compound	symmetry	functional	volume [Å³ per atom]
Al12Ba3S20	P21, no. 4	r²SCAN	23.2
Pt26Nd9B10	I4/mmm, no. 139	r²SCAN	16.3
Hf5As2N4	R-3m	r²SCAN	15.0
AgLaTe2	R-3m, no. 166	r²SCAN+rVV10	31.2